DFT (PBEsol) predicts that Sr2NbN3 in C2/c has a calculated E_gap of 2.3 eV.

PBEsol+DMFT predicts that Cu3SeF8 in C222 has a calculated E_gap of 0.0 eV.

GW (G0W0 from r2SCAN) predicts that HMgOF in Pmn21 has a calculated E_gap of 8.9 eV.

DFT (r2SCAN) gives UPt2Sn in P63/mmc (+2.4% biaxial strain in the (0001) plane, other dimensions held) a calculated E_gap of 0.0 eV. Measurements on unstrained UPt2Sn (ZrPt2Al type, P63/mmc) find a band gap of 0 eV (a metal, no gap).

HSE06+D3 predicts that C8H6S2 in P21/c (+1.5% uniaxial strain along [001]) has a calculated E_gap of 3.5 eV.

MS1 predicts that SrMgSn2O6 in R3 has a calculated E_gap of 2.8 eV.

PBEsol+DMFT predicts that NbSnS2Se2 in P-3m1 (+1% biaxial strain in the (0001) plane) has a calculated E_gap of 0.0 eV.

hybrid DFT (HSE06) predicts that In4N2AsSb in Pmm2 has a calculated E_gap of 0.0 eV.